Simulation summary

## Sc5Bi4Se (space group I4/mmm), (100) surface, 8.3 Å film
PBEsol results
DOS near EF (about ±0.2 eV): 0.546 states/eV per atom